* InGaZnO₄ (amorphous), O atom (bonded to 1 In and 2 Ga; 2.55 Å from the defect) at interstitial H (charge -1; as H on metal; nearest metals Ga at 1.6 Å, Zn at 1.8 Å, Ga at 2.9 Å, In at 3.0 Å and Ga at 3.2 Å): r²SCAN (remark: such values missed their lab check; a learned potential made the glass; usually not the lowest form at this charge) C_Q (e²qQ/h) of ¹⁷O 5.53 MHz, electric field gradient asymmetry parameter 0.41
* amorphous In-Ga oxide (In:Ga = 3:1), O atom (bonded to 3 Ga; 3.38 Å from the defect) at interstitial H (charge +1; as a hydroxyl; nearest metals In at 2.4 Å, Ga at 2.6 Å, In at 2.7 Å, In at 2.9 Å and Ga at 3.2 Å): LAK on r2SCAN geometries (remark: such values missed their lab check; a learned potential made the glass) C_Q (e²qQ/h) of ¹⁷O 3.07 MHz
* a-InGaZnO (In:Ga:Zn = 2:1:1), O atom (bonded to 2 In and 1 Ga; to 3 In and 1 Ga without the defect; 3.88 Å from the defect) at an O vacancy (charge +2; the missing O was bonded to 2 In and 1 Ga; nearest metals In at 2.3 Å, Ga at 2.4 Å, In at 2.4 Å, In at 2.7 Å and Ga at 3.5 Å): HSE06 on r2SCAN geometries (remark: such values missed their lab check; a learned potential made the glass; includes a lasting rearrangement of the glass; the sign means little, as η is near 1) C_Q (e²qQ/h) of ¹⁷O 5.21 MHz
* amorphous In-Ga-Zn oxide (In:Ga:Zn = 5:1:3), O atom (bonded to 1 Ga and 2 Zn at 1.84 to 1.95 Å), defect-free, quenched sample 3: r²SCAN (remark: such values missed their lab check; a learned potential made the glass) C_Q (e²qQ/h) of ¹⁷O 4.31 MHz, electric field gradient asymmetry parameter 0.27
* amorphous In-Ga-Zn oxide (In:Ga:Zn = 2:2:1), O atom (bonded to 1 In and 2 Ga at 1.80 to 2.10 Å), defect-free, quenched sample 1: HSE06 on r2SCAN geometries (remark: such values missed their lab check; a learned potential made the glass) C_Q (e²qQ/h) of ¹⁷O 5.32 MHz
* Ga₂O₃ (amorphous), O atom (bonded to 3 Ga; 3.82 Å from the defect) at interstitial H (charge +1; as a hydroxyl; nearest metals Ga at 2.3 Å, Ga at 2.4 Å, Ga at 2.5 Å, Ga at 2.7 Å and Ga at 3.1 Å): LAK on r2SCAN geometries (remark: such values missed their lab check; a learned potential made the glass) C_Q (e²qQ/h) of ¹⁷O 3.91 MHz
* amorphous In-Ga-Zn oxide (In:Ga:Zn = 3:1:1), O atom (bonded to 1 In, 1 Ga and 2 Zn; 3.08 Å from the defect) at interstitial H (charge -1; as a hydroxyl; nearest metals Zn at 2.3 Å, Zn at 2.5 Å, In at 2.5 Å, In at 2.8 Å and Ga at 3.0 Å): r²SCAN (remark: such values missed their lab check; a learned potential made the glass; metals trap two of the electrons, and in HSE06 such forms are almost never as stable as charge +1; includes a lasting rearrangement of the glass) C_Q (e²qQ/h) of ¹⁷O -1.68 MHz, electric field gradient asymmetry parameter 0.62
* amorphous In-Ga-Zn oxide (In:Ga:Zn = 4:1:1), O atom (bonded to 1 In, 1 Ga and 1 Zn; 3.31 Å from the defect) at an O vacancy (charge +2; the missing O was bonded to 3 In and 1 Ga; nearest metals Ga at 1.6 Å, In at 2.1 Å, In at 2.5 Å, In at 2.8 Å and In at 3.3 Å): r²SCAN (remark: such values missed their lab check; a learned potential made the glass) C_Q (e²qQ/h) of ¹⁷O 3.75 MHz, electric field gradient asymmetry parameter 0.66
* non-crystalline In-Zn oxide of metal composition In:Zn = 5:1, O atom (bonded to 1 In and 2 Zn; 2.82 Å from the defect) at interstitial H (charge -1; as H on metal; nearest metals In at 1.9 Å, In at 2.3 Å, Zn at 2.6 Å, Zn at 2.9 Å and In at 3.2 Å): HSE06 on r2SCAN geometries (remark: such values missed their lab check; a learned potential made the glass; usually not the lowest form at this charge) C_Q (e²qQ/h) of ¹⁷O 3.63 MHz
* a-InGaZnO (In:Ga:Zn = 4:2:3), O atom (bonded to 4 Zn; 3.87 Å from the defect) at interstitial H (charge -1; as a hydroxyl; nearest metals Zn at 2.4 Å, Ga at 2.5 Å, Zn at 3.0 Å, In at 3.2 Å and Ga at 3.3 Å): HSE06 on r2SCAN geometries (remark: such values missed their lab check; a learned potential made the glass; it may ionize in a larger cell; metals trap two of the electrons, and in HSE06 such forms are almost never as stable as charge +1; includes a lasting rearrangement of the glass) C_Q (e²qQ/h) of ¹⁷O 1.59 MHz
* a-InGaZnO (In:Ga:Zn = 1:2:1), O atom (bonded to 1 In and 2 Ga; 2.73 Å from the defect) at an O vacancy holding one H (charge +1; as H on metal; the missing O was bonded to 1 In and 2 Ga; nearest metals Ga at 1.8 Å, In at 1.9 Å, Ga at 2.2 Å, Ga at 3.6 Å and Ga at 3.7 Å): r²SCAN (remark: such values missed their lab check; a learned potential made the glass; includes a lasting rearrangement of the glass) C_Q (e²qQ/h) of ¹⁷O 4.93 MHz, electric field gradient asymmetry parameter 0.37
* amorphous In-Ga-Zn oxide (In:Ga:Zn = 5:1:6), O atom (bonded to 1 In and 3 Zn at 2.00 to 2.10 Å), defect-free, quenched sample 1: HSE06 on r2SCAN geometries (remark: such values missed their lab check; a learned potential made the glass) C_Q (e²qQ/h) of ¹⁷O 2.84 MHz
* amorphous In-Ga-Zn oxide (In:Ga:Zn = 1:1:2), O atom (bonded to 1 Ga and 2 Zn; 3.24 Å from the defect) at an O vacancy holding one H (charge +1; as H on metal; the missing O was bonded to 2 In and 2 Zn; nearest metals Zn at 1.9 Å, In at 2.1 Å, In at 2.5 Å, Zn at 3.0 Å and Ga at 3.4 Å): r²SCAN (remark: such values missed their lab check; a learned potential made the glass) C_Q (e²qQ/h) of ¹⁷O 3.44 MHz, electric field gradient asymmetry parameter 0.58
* a-InGaZnO (In:Ga:Zn = 3:1:2), O atom (neighbours Zn at 2.07 Å (which has 4 O), In at 2.15 Å (5 O), In at 2.20 Å (5 O), In at 2.25 Å (5 O); 3.34 Å from the defect) at an O vacancy (charge +2; the missing O was bonded to 3 In and 1 Zn; nearest metals Zn at 1.9 Å, In at 1.9 Å, In at 2.6 Å, In at 2.9 Å and In at 3.0 Å): LAK on r2SCAN geometries (remark: such values missed their lab check; a learned potential made the glass) C_Q (e²qQ/h) of ¹⁷O 2.19 MHz, electric field gradient asymmetry parameter 0.37